Calculated properties

formula	symmetry	case	functional	result	experiment
Ga3AlN4	P3m1	-	DFT (PBEsol)	lattice constant a 3.164 Å; lattice constant c 10.28 Å; density 5.445 g/cm³; mean distance to the nearest neighbour 1.924 Å	-
rock salt TiC	Fm3̄m	-	DFT (PBEsol)	lattice constant a 4.293 Å; density 5.027 g/cm³; mean distance to the nearest neighbour 2.146 Å; mean distance from C to its 6 nearest neighbours 2.146 Å	a = 4.327 Å (fcc, X-ray diffraction), density 4.93 g/cm³ (face-centred cubic, 298 K)
fcc Pt	-	at 10 GPa	DFT (PBEsol)	lattice constant a 3.876 Å; density 22.25 g/cm³; mean distance to the nearest neighbour 2.741 Å; shortest distance from Pt to its first shell of neighbours 2.741 Å; longest distance from Pt to its first shell of neighbours 2.741 Å; change in volume -3.136 %	Pt (cubic, Fm-3m) at ambient pressure: a = 3.923 Å (300 K); Pt (native platinum, Fm-3m) at ambient pressure: density 21.45 g/cm³
L21 HfPd₂Al	-	at 4 GPa	DFT (PBEsol)	lattice constant a 6.301 Å; density 11.11 g/cm³; mean distance to the nearest neighbour 2.729 Å; shortest distance from Al to its first shell of neighbours 2.729 Å; longest distance from Al to its first shell of neighbours 2.729 Å; change in volume -2.154 %	HfPd2Al (L2_1 Heusler, Fm-3m) at ambient pressure: a = 6.376 Å (polycrystal, powder XRD)
LaH3	Fm-3m	-	DFT (r2SCAN)	lattice constant a 5.564 Å; density 5.472 g/cm³; mean distance to the nearest neighbour 2.409 Å	a = 5.604 Å (face-centred cubic), density 5.26 g/cm³
B2 RhAl	Pm-3m	-0.5% uniaxial strain along [111]	DFT (PBEsol)	lattice constant a 2.970 Å; density 8.236 g/cm³; mean distance to the nearest neighbour 2.561 Å; shortest distance from Rh to its first shell of neighbours 2.561 Å; longest distance from Rh to its first shell of neighbours 2.575 Å; mean transverse strain 0.130 %	unstrained RhAl (CsCl type, Pm-3m): a = 2.98 Å; unstrained RhAl (Pm-3m): density 8.1 g/cm³ (X-ray)
α-Hf	-	at 2 GPa	DFT (PBEsol)	lattice constant a 3.140 Å; lattice constant c 4.977 Å; density 13.95 g/cm³; mean distance to the nearest neighbour 3.079 Å; shortest distance from Hf to its first shell of neighbours 3.079 Å; longest distance from Hf to its first shell of neighbours 3.140 Å	Hf (hcp, P63/mmc) at ambient pressure: a = 3.2, c = 5.08 Å (298 K), density 13.31 g/cm³
TiVC₂	P4/mmm	-	DFT (PBEsol)	lattice constant a 2.978 Å; lattice constant c 4.187 Å; density 5.494 g/cm³; mean distance to the nearest neighbour 2.093 Å	-
tetragonal PbTiO3	P4mm	-	DFT (PBEsol)	lattice constant a 3.861 Å; density 7.919 g/cm³; mean distance to the nearest neighbour 1.991 Å; shortest distance from Ti to its first shell of neighbours 1.763 Å; longest distance from Ti to its first shell of neighbours 1.967 Å	a = 3.903, c = 4.154 Å (tetragonal perovskite, 293 K), density 7.97 g/cm³ (tetragonal perovskite)
rutile-type SiO₂	-	-	DFT (PBEsol)	lattice constant a 4.194 Å; lattice constant c 2.683 Å; density 4.228 g/cm³; mean distance to the nearest neighbour 1.768 Å; shortest distance from Si to its first shell of neighbours 1.768 Å; longest distance from Si to its first shell of neighbours 1.814 Å	a = 4.18, c = 2.66 Å (stishovite, 298 K), density 4.291 g/cm³ (stishovite, 296 K, X-ray diffraction)
fluorite-type PtSn₂	-	-1.5% uniaxial strain along [111]	DFT (PBEsol)	lattice constant a 6.449 Å; density 10.71 g/cm³; mean distance to the nearest neighbour 2.768 Å; shortest distance from Pt to its first shell of neighbours 2.768 Å; longest distance from Pt to its first shell of neighbours 2.801 Å; mean transverse strain 0.542 %	unstrained PtSn2 (fluorite, Fm-3m): a = 6.42 Å (298 K)
LaOCl	P4/nmm	at 3 GPa	DFT (PBEsol)	lattice constant a 4.032 Å; lattice constant c 6.735 Å; density 5.773 g/cm³; mean distance to the nearest neighbour 2.578 Å; shortest distance from Cl to its first shell of neighbours 3.032 Å; longest distance from Cl to its first shell of neighbours 3.344 Å	LaOCl (P4/nmm) at ambient pressure: density 5.41 g/cm³; LaOCl (PbFCl type, P4/nmm) at ambient pressure: a = 4.119, c = 6.883 Å